Q: What does r²SCAN give for a silicon self-interstitial in Hf2Si (I4/mcm) (non-split, open-site interstitial, lowest E_f of those found)?
A: The relaxation volume in a 96-site supercell is 21.4 Å^3.

Task: estimate the r²SCAN+rVV10 result for a C atom (bonded to H and 2 C; one of 4 alike) of intact adsorbed MgCp2 on clean (110) surface of RuAl (1.00 nm⁻² coverage) (remark: partly dissociated, with a bond stretched by over 18%; at best metastable, as a reacted form is lower).
Answer: bonded C–H distance 1.08 Å, minimum bond distance r_min(C–C) 1.39 Å, maximum C–C bond length 1.46 Å and vertical offset Δz from the highest non-H atom of the pre-adsorption surface 2.8 Å

Task: estimate the (RPA+rSE)@PBEsol//r²SCAN+rVV10 result for the reaction 1/2 Br2(g) → Br(surface) on initially bare Si0.5Ge0.5(100), with buckled dimers (p(2×2)), after adsorbing 1.6 Br per nm² (1.23 nm² cell) (remark: r2SCAN+rVV10 missed its lab check on metals; one random arrangement of the alloy).
Answer: mean reaction energy between zero coverage and this coverage -2.14 eV

Task: estimate the r²SCAN-D4/SMD//B3LYP-D4 with no outer waters result for the formation of [Ge(C6H4O2)(OH)2(H2O)] and H2O from [Ge(OH)4] and C6H6O2 in aqueous solution (ligand, in any protonation state: catecholate) (remark: not checked against measurements, and ωB97M-V/SMD's mean absolute error on binding constants is 8.1 log units).
Answer: log10(Keq) at T = 25 °C -1.4

Q: What does B2GP-PLYP-D3(BJ)//ωB97X-D3(BJ) give for the gas-phase ion-pair formation e⁻ + SnH(OH)2 → Sn(OH)2⁺ + H⁻ + e⁻ (remark: not checked against measurements)?
A: The thermochemical onset at 0 K is 9.76 eV.

Task: estimate the r²SCAN+rVV10 result for Sn(NMe2)4 adsorbed on bare amorphous InGaZnO4 (coverage 0.86 per nm², intact) (remark: one small patch, and a learned potential made the glass).
Answer: slab deformation energy 1.64 eV, adsorbate preparation energy 3.23 eV, interaction term of the adsorption energy, with adsorbate and surface in their deformed geometries -8.88 eV and dispersion component of the adsorption energy from the nonlocal correlation functional -1.09 eV

Task: estimate the transition-state theory on rev-vdW-DF2//r²SCAN+rVV10 result for the reaction HfCl4 → HfCl3* + Cl* at a full inhibitor layer of ethanethiol (bound by EtSH → C2H5S* + ½ H2; 6.1 per nm²) on Cu (111), bare (surface cell area 1.48 nm², p = 10 Pa) (remark: not checked against measurements; a product has no bond to the surface, and might desorb; from a constrained structure, not a true saddle; includes a rearrangement of the surface; the inhibitors move aside, over an unknown barrier; the product can fall back, so it assumes a further step that takes 1 s; with estimated vibrations).
Answer: log₁₀ of the net reaction rate per surface site (s⁻¹) at 150 °C, side reactions ignored -14.7, log₁₀ of the net reaction rate per surface site (s⁻¹) at 250 °C, side reactions ignored -14.2 and log₁₀ of the net reaction rate per surface site (s⁻¹) at 350 °C, side reactions ignored -13.9

Task: estimate the rev-vdW-DF2 result for the band of the symmetric C-H stretch of CH3 bonded to Si (2 modes per cell) at the reacting site after the step O-H* + O-SiMe2(NMe2)* → (O)2SiMe2* + HNMe2 (earlier: SiMe2(NMe2)2 binds at O-H and loses NMe2 as HNMe2) on amorphous SiO2 with 4.1 OH per nm² (1.5 nm² cell) (remark: such values missed their lab check in r2SCAN+rVV10; one small patch, and a learned potential made the glass; the product may have lower forms).
Answer: intensity-weighted mean harmonic frequency 2947 cm⁻¹

Task: estimate the rev-vdW-DF2 result for TaI* dissociation to Ta* and I* on the Si-terminated TaSi2(10-12) surface (remark: this method puts whole depositions too far uphill; the surface itself rearranges).
Answer: reaction energy at infinite separation of the adsorbed species 0.98 eV

Task: estimate the LDA result for a parallel bilayer of H-MoTe2 in AbA BcB stacking (at +2% biaxial strain, sites lettered from the bottom, anions in capitals) (remark: not checked against measurements).
Answer: interlayer spacing d (between the facing atomic planes) 3.265 Å, ΔV (top vacuum − bottom vacuum) -82.8 mV, wavenumber of the rigid-layer shear mode 19.1 cm⁻¹, interlayer breathing mode of rigid layers 26.3 cm⁻¹, valence-band splitting Δv(K) between the two highest bands 99 meV and difference in mean electrostatic potential at the atomic sites (upper layer minus lower) -78.5 mV

Task: estimate the RPBE//rev-vdW-DF2 result for the Cl-transfer step from adsorbed Al(CH3)Cl to the Co(0001) surface, Al(CH3)Cl* → Al(CH3)* + Cl*.
Answer: Ea from the adsorbed reactant 0.06 eV

Task: estimate the ωB97M-V/C-PCM//B3LYP-D4 result for the aqueous cleavage of the Si-O bond of Si(OSi(OH)3)2(OH)-OSi(OH)3 (a cluster model of SiO2) by OH⁻ (3 further explicit waters, etchant at 1 mol/L, associative path) (remark: this method missed its lab check; in ωB97M-V/SMD it lies below a neighboring minimum, so is no barrier from that side).
Answer: relative Gibbs energy of TS1 (Si-O formation, 25 °C, separated reactants taken as zero) 9.2 kJ/mol and Gibbs free energy of the second transition state (H transfer) relative to the separated reactants at 25 °C 3.9 kJ/mol

Q: What does PBEsol give for the band of the wag of SiH2 bonded to two Si (mixed with the twist of SiH2 bonded to two Si; one mode per cell) at the reacting site after the step Si2H6(g) → Si2H5* + H* (at the two atoms of one dimer (bare Si and bare Si)) on Si(001)-2×1 with adsorbed H on all spectator sites (2.4 nm² surface cell) (remark: not checked against measurements; the product may have lower forms; rough, from few k-points)?
A: The per-cell infrared absorption intensity summed over x and y in the surface plane is 190 km/mol.

Task: estimate the harmonic transition-state theory on rev-vdW-DF2 result for the reaction cyclo[CH(O)CH2CHCHCHCH]* → cyclo[CH(O)CHCHCHCHCH]* + H* on Rh(111) (remark: this method missed its lab check on barriers; the saddle is mainly another motion than the bond's breaking).
Answer: log10 of the rate constant of the forward reaction in s⁻¹ at 200 °C 9.4, log10 of the rate constant of the forward reaction in s⁻¹ at 300 °C 10.0, log10 of the rate constant of the forward reaction in s⁻¹ at 400 °C 10.5 and 300 °C reverse rate constant per site at unit coverages, log10(k/s⁻¹) 4.0

Q: What does HSE06 give for a Ge dangling bond (backed by three O) with added F near the interface of nitrided GeO2 on Ge(001) (in the amorphous GeO2, 5.1 Å away from interface 1) (remark: one site in one model; the defect moves or rebonds away from this site; the site was built around H, so may be tight; a lower structure may be missing; not checked against measurements)?
A: The binding energy relative to an isolated F atom with the Fermi level at the Ge valence band maximum (positive = bound) is 4.89 eV and the Eb vs. free F atom (EF at Ge midgap, positive if bound) is 5.22 eV.

Task: estimate the one-shot HSE06 on r²SCAN+rVV10 orbitals and geometries result for a substrate-free HfO2 film with a thickness of 6 cation layers, cut parallel to the (001) plane of the polar Pca21 crystal (polar axis c, in-plane lattice relaxed, with areas as cut, with 1 × (OH⁻ added on the positive face and H⁺ added on the negative face) per 26 Å² cell) (remark: not checked against measurements).
Answer: E_surf (mean of both faces, relative to the crystal and free H2O at 0 K) 1.24 J/m2, E_form from bulk monoclinic P21/c and free molecular H2O at 0 K 409.6 meV per cation and E(parent bulk) − E(monoclinic P21/c bulk) 71.9 meV per cation

Task: estimate the ωB97M-V//r²SCAN+rVV10 result for the reaction O-H* + Mo(cht)(CO)3 → O-Mo(CO)3(cht·H)* (Mo(cht)(CO)3 = tricarbonyl(cycloheptatriene)molybdenum) on amorphous Al2O3 with 7.2 OH per nm² (1.11 nm² cell) (remark: not checked against measurements; includes a surface proton's move; one patch of a glass that a learned potential made; the slab has a lower form).
Answer: energy change from isolated reactants to adsorbed products, surface annealed -0.37 eV

Q: What does transition-state theory on r²SCAN+rVV10 give for the reaction Ta(NtBu)(NMe2)3 → C10H26N4Ta* + H* (by C-H scission; Ta(NtBu)(NMe2)3 = (tert-butylimido)tris(dimethylamido)tantalum) on bare W(110) (1.13 nm² cell, gas at 10 Pa) (remark: this method missed its lab check on sticking probabilities; with estimated vibrations)?
A: The Arrhenius activation energy Ea with the adsorbed state as initial state, T = 250 °C is 0.40 eV, the log₁₀ of the Arrhenius prefactor for the surface reaction starting from the adsorbed state, in s⁻¹, at 250 °C is 13.4, the log10 of the forward rate constant from the adsorbed state (s⁻¹) at 250 °C is 9.5, the log10(k_−1/s⁻¹) for the reverse step at 250 °C is -4.7 and the decadic logarithm of the reaction probability per incident molecule at 250 °C is 0.0.

Task: estimate the r²SCAN result for tantalum incorporated on the gallium sublattice in β-Ga2O3 (net charge +2, at the Ga lattice position having 6 O atoms 1.94 to 2.07 Å away) (remark: such values missed their lab check).
Answer: initial-state chemical shift of the O 1s binding energy with respect to the defect-free host, averaged over 2 atoms located 1.9 Å from the center of the defect 1.70 eV, initial-state O 1s core-level binding-energy shift relative to the perfect crystal (single atom 2.0 Å from the defect center, lower value of the 2 inequivalent sites at that distance) 1.07 eV, O 1s BE(defective) − BE(pristine), initial state only, single atom, higher-valued of 2 kinds of site at 2.0 Å from the defect centre 1.57 eV, initial-state chemical shift of the O 1s binding energy with respect to the defect-free host, averaged over 2 atoms located 2.1 Å from the center of the defect 1.09 eV and O 1s EB(defective) − EB(pristine) in the initial-state picture for an atom 3.3 Å from the defect centre 0.80 eV

Q: What does optB88-vdW//r²SCAN+rVV10 give for the reaction Hhfac → hfac* + H* (by O-H scission; Hhfac = hexafluoroacetylacetone (enol)) on Ru (0001), bare (surface cell area 1.01 nm²) (remark: r2SCAN+rVV10 missed its lab check on barriers)?
A: The surface reaction barrier starting from the adsorbed state is 0.79 eV and the ΔE‡ relative to the separated reactants is -1.43 eV.

Task: estimate the CCSD(T)//PBE0-D3(BJ) result for the gas-phase reaction SeCl2 + H2O → SeCl(OH) + HCl (remark: not checked against measurements; the barrier from the reactants' complex may be much higher).
Answer: single-step enthalpy barrier at 298 K from separated reactants 92.2 kJ/mol

Task: estimate the optB88-vdW//rev-vdW-DF2 result for the elementary step CNH2* → CNH* + H* on the N-terminated (10-11) surface of ε-phase TaN (remark: the same calculation in rev-vdW-DF2 missed its lab check).
Answer: Ea from the adsorbed reactant 1.16 eV

Q: What does PBE0-D3(BJ)//ωB97X-D3(BJ) give for electron-impact ion-pair formation from gas-phase Zr(NH2)2 yielding Zr(NH2)⁺ and NH2⁻ (remark: not checked against measurements; a ground state's spin is unsure)?
A: The thermochemical onset at 0 K is 9.67 eV.

Task: estimate the PBEsol + transition-state theory with r²SCAN vibrations result for Zr4Al3 (P6/mmm) (stoichiometric composition) (remark: the same calculation in r2SCAN missed its lab check on diffusion in compounds; leaves out a mechanism that could be faster; a lower path may exist).
Answer: Ea of Zr net-transport diffusivity (not tracer) at 300 °C, ⊥ c 4.56 eV, log10 of the mass-transport (not tracer) diffusion coefficient of Zr in cm²/s at 100 °C in the basal plane -61.9, log10 of the mass-transport (not tracer) diffusion coefficient of Zr in cm²/s at 300 °C in the basal plane -40.4 and log10 of the mass-transport (not tracer) diffusion coefficient of Zr in cm²/s at 400 °C in the basal plane -34.4

Q: What does optB88-vdW//rev-vdW-DF2 give for the elementary step CHCHCHCCCHO* + O* → CCHCHCCCHO* + OH* on Ir(211) (remark: not checked against measurements)?
A: The reaction energy at infinite separation of the adsorbed species is 0.08 eV.

Task: estimate the rev-vdW-DF2 result for atomic Cl adsorbed on Ru/Si-terminated RuSi(110) (CsCl structure) (supercell area of 0.97 nm²) (remark: not checked against measurements).
Answer: mean energy of formation per adsorbate from Cl2(g) at 1.0 per nm² -1.63 eV, mean energy of formation per adsorbate from Cl2(g) at 3.1 per nm² -1.66 eV, mean energy of formation per adsorbate from Cl2(g) at 4.1 per nm² -1.69 eV, mean energy of formation per adsorbate from Cl2(g) at 5.1 per nm² -1.66 eV, mean energy of formation per adsorbate from Cl2(g) at 6.2 per nm² -1.65 eV and mean energy of formation per adsorbate from Cl2(g) at 7.2 per nm² -1.60 eV

Q: What does scalar-relativistic r²SCAN give for an isolated system of one neutral aluminum atom and one neutral cadmium atom (most stable electronic state found, E = 0 for the dissociated atoms) (remark: not checked against measurements)?
A: The pair potential V(r) at r = 0.5 Å is 1180.5 eV, the pair potential V(r) at r = 0.6 Å is 677.3 eV, the pair potential V(r) at r = 0.7 Å is 416.7 eV, the pair potential V(r) at r = 0.8 Å is 267.5 eV, the pair potential V(r) at r = 0.9 Å is 168.1 eV and the pair potential V(r) at r = 1 Å is 104.9 eV.

Task: estimate the PBEsol on HSE06 geometries result for a vacant zirconium site in ordered Hf0.5Zr0.5O2 (Pc) (polar orthorhombic phase, Hf and Zr in alternate (001) planes, charge -1, spin 1/2, about C1 symmetry, nucleus: Hf with 7 O at 2.02 to 2.24 Å, 4.57 Å from the atom with the most spin) (remark: the state is in doubt).
Answer: spin density integrated over the atom's Voronoi cell 0.001 electrons

Q: What does HSE06 on r²SCAN geometries give for a Zn atom (bonded to 4 O; to 5 O without the defect; 2.27 Å from the defect) at an O vacancy holding two H (charge +2; as one H on metal and a hydroxyl; the missing O was bonded to 1 In and 3 Zn; nearest metals In at 2.0 Å, Zn at 2.1 Å, Zn at 2.3 Å, Zn at 2.8 Å and Zn at 3.1 Å) in a-InGaZnO (In:Ga:Zn = 3:1:1) (remark: such values missed their lab check; a learned potential made the glass)?
A: The ⁶⁷Zn quadrupolar coupling constant C_Q is 28.2 MHz.

Q: What does r²SCAN-D4/SMD//B3LYP-D4 give for water-induced Ge–Ge bond scission in the Ge(GeH3)2F-GeH3 cluster model of germanium in aqueous solution (adduct-free direct route in pure H₂O, 3 explicit waters in addition to the reactants) (remark: this method missed its lab check)?
A: The ΔGRC relative to isolated reactants (T = 25 °C) is 18.9 kJ/mol, the Gibbs energy of the transition state relative to the separated reactants (Ge-O forms, Ge-Ge breaks and H transfer, 25 °C) is 146.2 kJ/mol and the Gibbs free energy change from the separated reactants to the product complex at 25 °C is 15.4 kJ/mol.

Q: What does HISS give for V_O in a-In-Ga-Zn-O (In:Ga:Zn = 3:2:1) (174-atom supercell, sample 8, EF at the CBM, referenced to ½O2) (remark: a learned potential made the glass; not checked against measurements)?
A: The formation energy of the most stable site plus percolation barrier for migration, charge +2 is 4.60 eV.

Q: What does scalar-relativistic ωB97M-V give for an isolated system of one neutral oxygen atom and one neutral ruthenium atom (lowest-energy state found, zero impact parameter, as a function of c.m. collision energy) (remark: not checked against measurements)?
A: The distance of closest approach r0 at E = 1000 eV is 0.4428 Å and the distance of closest approach r0 at E = 3000 eV is 0.2889 Å.